PBE gives Zr2Co12P7 in P-6 a cell volume per atom of 11.6 Å^3/atom.

MACE-MPA-0 (machine-learned potential) gives Li3InAs2Mo2O14 in P-1 a cell volume per atom of 12.6 Å^3/atom.

optB88-vdW predicts that Sr2HfZrO6 in Pmm2 (at a pressure of 3 GPa) (remark: doubtful: this method may have relaxed the cell to another structure than the given one) has a cell volume per atom of 14.0 Å^3/atom.

PBE predicts that RbK2Mn2F7 in I4/mmm (biaxially strained by +1.5% in the (001) plane) (remark: not the ground state) has a cell volume per atom of 17.0 Å^3/atom.